crystal, case, theory, remark, vacuum-aligned VBM (upper-side vacuum) [eV], CB edge position vs. top vacuum level [eV]
4-layer MoS2 nanosheet with mixed stacking (AbA BcB CbC BaB), "stacking listed bottom to top, anions in uppercase", rev-vdW-DF2, not checked against measurements, -5.618, -4.635
5-layer stack of WSe2 in AbA BcB CbC AcA CaC stacking, "stacking listed bottom to top, anions in uppercase", optB86b-vdW, not checked against measurements, -5.017, -3.954